{"formula": "gas-phase reaction PMe2(SiH3) → PMe2 + SiH3", "xc": "a collision-limit estimate on PBE0-D3(BJ)", "remark": "not checked against measurements", "log10 of an upper bound on the high-pressure rate constant in s⁻¹ at 200 °C": -12.3, "log10 of an upper bound on the high-pressure rate constant in s⁻¹ at 300 °C": -7.0, "log10 of an upper bound on the high-pressure rate constant in s⁻¹ at 400 °C": -3.3}
{"formula": "gaseous As2H4", "case": "name: diarsane", "xc": "r2SCAN-D4//ωB97X-D3(BJ)", "remark": "this method's mean absolute error is over its lab check's limit", "first vertical ionization energy [eV]": 8.96}
{"formula": "gas-phase reaction BiMe2(OSiMe3) → BiMe2 + OSiMe3", "xc": "a collision-limit estimate on r2SCAN-D4//PBE0-D3(BJ)", "remark": "not checked against measurements", "log10 of an upper bound on the high-pressure rate constant in s⁻¹ at 200 °C": -14.8, "log10 of an upper bound on the high-pressure rate constant in s⁻¹ at 300 °C": -8.9, "log10 of an upper bound on the high-pressure rate constant in s⁻¹ at 400 °C": -4.7}
{"formula": "gas-phase ion-pair formation e⁻ + CuCl(SMe2) → Cu(SMe2)⁺ + Cl⁻ + e⁻", "xc": "PBE0-D3(BJ)//ωB97X-D3(BJ)", "remark": "not checked against measurements", "reaction threshold energy from thermochemistry at 0 K [eV]": 7.03}